Q: What does PBEsol ΔSCF on r2SCAN+rVV10 geometries give for a surface Ru atom (bonded to 9 Ru, and to Al and C of the adsorbate; 0.1 Å above the adsorbate-free surface's top heavy atom; one of 2 alike) beside intact adsorbed AlHMe2 on bare Ru(0001) (coverage 0.99 per nm²) (remark: its lab check passed, but had no case like this; at best metastable, as a reacted form is lower)?
A: The Ru 3d5/2 core-electron binding energy (CEBE) from E_F on a scale anchored to one measured line is 279.72 eV and the Ru 3d5/2 binding energy shift relative to the substrate peak is -0.28 eV.